| crystal | space group | case | functional | result |
|---|---|---|---|---|
| Zr₃MoRh₂ | P3̄m1 | point defect Au(Rh) (site 1 of 3), substituted fraction x = 1/12 | HSE12s | electronic density of states near the Fermi level (within about 0.4 eV) 0.450 states/eV per atom |
| Mo₄Cr | I4/m | - | DFT (PBEsol) | calculated Eg 0.00 eV |